Simulation summary

When the (441)/(225) asymmetric tilt interface between two fcc Rh grains in the Σ3 misorientation about [1$\bar{1}$0] is calculated with PBEsol + Landauer transport (remark: the same calculation in r2SCAN missed its lab check), the RA product is 0.214 fΩ m², the average probability that an electron coming from the (441) grain is reflected is 32.5 %, the average probability that an electron coming from the (225) grain is reflected is 33.8 % and the area-normalised Landauer conductance, G/A is 1.545 ×10¹⁵ S/m².
We ran transition-state theory on ωB97M(2)//PBE0-D3(BJ) on the gas-phase reaction GeCl3(NHMe) → GeHCl3 + HN=CH2 (remark: not checked against measurements) and found that its log10 of the high-pressure-limit rate constant in s⁻¹ at 200 °C is -23.5, its log10 of the high-pressure-limit rate constant in s⁻¹ at 300 °C is -17.2 and its log10 of the high-pressure-limit rate constant in s⁻¹ at 400 °C is -12.7.
We ran HSE06 on Ta-doped 2H-MoSe$_{2}$ monolayer (free-standing) with Ta replacing Mo and a neighbouring adsorbed H atom (remark: the same atoms are lower as another defect; such sites, shapes and spins missed their lab check) and found that its N_↑ − N_↓ (q = 0) is 0.0 μB, its Ta–H bond length to the nearest neighbor (q = 0) is 1.91 Å, its Bader charge of the Ta atom in charge state 0 is 1.61 e, its H–Se bond length to the nearest neighbor (q = 0) is 1.65 Å, its Bader charge of the H atom in charge state 0 is -0.08 e and its N_↑ − N_↓ (q = -1) is 1 μB.
We ran DLPNO-CCSD(T)/CBS//B3LYP-D4 plus ωB97M-V/SMD solvation on Ge–Ge bond cleavage by water in the Ge cluster model GeH$_{2}$(GeH$_{3}$)-GeH$_{3}$ in the aqueous phase (3 further explicit waters, in pure water, direct path with no adduct) (remark: this method missed its lab check; no saddle was found, so a constrained structure stands in for it) and found that its ΔG‡ of the first step (concerted Ge–O formation and Ge–Ge cleavage) measured from the separated reactants at 25 °C is 183.8 kJ mol⁻¹.
When the etch step (*Si)SiCl3 → *SiCl + SiCl2(g) (SiCl2 leaving; once the site has reacted with 2 HCl) on Si(111) with one H bonded to every outermost Si atom (1.15 nm² cell) is calculated with r2SCAN+rVV10 (remark: this method missed its lab check on barriers), the barrier height is 1.82 eV, the reverse barrier from the adsorbed products is 0.34 eV and the overall barrier including desorption (largest rise from any state to a later one) is 1.82 eV.
We ran r2SCAN+rVV10 on a freestanding (101)-oriented tetragonal HfO$_{2}$ (P42/nmc) thin film with a thickness of 5 cation layers (indexed on a 3.6 × 3.6 × 5.2 Å cell, at +1.5% biaxial strain, bare) (remark: not checked against measurements; it may have no barrier to the lower form; only metastable) and found that its mean bond distance from surface O to its 2 nearest-neighbor cations is 2.02 Å, its mean net Bader charge of surface O coordinated to 2 metal atoms is -1.28 e, its mean bond distance from surface O to its 3 nearest-neighbor cations is 2.15 Å, its mean net Bader charge of surface O coordinated to 3 metal atoms is -1.34 e, its mean bond distance from surface O to its 4 nearest-neighbor cations is 2.22 Å and its mean net Bader charge of surface O coordinated to 4 metal atoms is -1.34 e.
We ran r2SCAN-D4//PBE0-D3(BJ) on the gas-phase reaction YCl3(NCMe) → YCl3 + MeCN (NCMe: acetonitrile) (remark: not checked against measurements) and found that its bond dissociation enthalpy at 298 K is 127.9 kJ mol⁻¹.
We ran PBEsol on B and Y co-doped wurtzite AlN (12.5% and 12.5% of cation sites, respectively) (stress-free, one quasi-random Al36B6Y6N48 cell) and found that its static k value perpendicular to the c-axis at fixed strain is 10.47 and its static relative permittivity ε$_{r}$ along c at constant strain is 12.44.
When an In atom (with a share of the trapped electrons; neighbours O at 2.07, 2.15, 2.41 and 2.58 Å; nearest metal Ga at 2.64 Å; 1.35 Å from the defect) at an O vacancy (charge 0; the missing O was bonded to 3 In and 1 Ga; nearest metals In at 1.3 Å, Ga at 2.0 Å, In at 2.4 Å, In at 2.5 Å and Zn at 3.1 Å) in amorphous In-Ga-Zn-O (In:Ga:Zn = 1:2:1) is calculated with r2SCAN ΔSCF (remark: not checked against measurements; a learned potential made the glass), the XPS chemical shift ΔE$_{b}$ of the In 3d level relative to its mean in the defect-free film is 0.14 eV.
We ran B2GP-PLYP-D3(BJ)//ωB97X-D3(BJ) on the gas-phase dissociation NbO(NH2) → NbO + NH2 (remark: not checked against measurements) and found that its BDE at 0 K is 3.64 eV.
We ran ωB97X-D3(BJ) on gaseous WF2Cl4⁺ (doublet, cation of: tetrachlorodifluorotungsten) and found that its ZPE correction is 0.290 eV, its min. harmonic vib. freq. is 68 cm⁻¹ and its maximum harmonic vibrational wavenumber is 744 cm⁻¹.
We ran RPBE ΔSCF on r2SCAN+rVV10 geometries on a Si atom (in H4NSi2; bonded to 3 H and N) of reacted trisilylamine (split into SiH2 (on N and Ta), 3 × H (on Ta) and H4NSi2 (on N and Ta)) on bare, distorted (100) surface of cubic TaN (coverage 0.65 per nm²) (remark: not checked against measurements; the thin slab distorts; the surface is metastable, as it has a lower form; the slab is probably too thin, so it may be 0.4 eV off; other products may be lower) and found that its Si 2p3/2 core-level shift with respect to gaseous SiH$_{3}$(NSi$_{2}$H$_{6}$) (its Si bound to 3 H and N) after addition of the adsorbate-free surface work function is -2.55 eV.